First-principles data

Q: What does r²SCAN give for the (101) face of monoclinic Lu2TaMnC3 (Cm, #8)?
A: The specific surface energy is 1.88 J m-2.

Task: estimate the r²SCAN result for orthorhombic Ag2Zn2O5 (Pna21, #33).
Answer: V/N 11.7 Å³ per atom

Q: What does r²SCAN give for the (001) face of monoclinic Fe32AsSe8S23 (Cm, #8)?
A: The specific surface energy is 0.05 J m-2.

Q: What does r2SCAN+rVV10 give for tetragonal TlAuSe2 (P4/mbm, #127)?
A: The density ρ is 8.72 g cm⁻³, the cohesion energy is 3.14 eV atom⁻¹ and the Fermi-level density of states is 0.065 per eV per atom.

Task: estimate the r2SCAN+rVV10 result for orthorhombic LaZnSiSb (Cmm2, #35).
Answer: V/N 23.7 Å³ per atom

Task: estimate the r²SCAN result for the (110) surface of L10 FePd (P4/mmm).
Answer: specific surface energy 1.95 J m-2

Q: What does r²SCAN give for cubic Sc3InO6 (Ia-3, #206)?
A: The formation enthalpy is -3.33 eV atom⁻¹.

Task: estimate the PBEsol+DMFT at 600 K, paramagnetic result for trigonal Al2V3S6 (P-31c, #163) (double counting: following, bands: pbesol, kelvin: 600).
Answer: PM-phase electronic gap within DMFT 1.5 eV, largest long-lived local moment of the paramagnet along a single axis from dynamical mean-field theory 2.89 μ_B and largest equal-time local moment ⟨m_z²⟩^(1/2) from dynamical mean-field theory (DMFT) 3.04 μ_B

Q: What does r2SCAN+U give for RbLiFe2O4 (R3)?
A: The formation enthalpy is -1.83 eV atom⁻¹.

Task: estimate the r²SCAN result for tetragonal SmCr2Si2 (P4/mmm, #123).
Answer: formation enthalpy -0.52 eV atom⁻¹

Task: estimate the r2SCAN+rVV10 result for CaAl2TaS6 (P2/m).
Answer: formation enthalpy -1.43 eV atom⁻¹

Task: estimate the r2SCAN+rVV10 result for WSe5 (P1).
Answer: V/N 24.1 Å³ per atom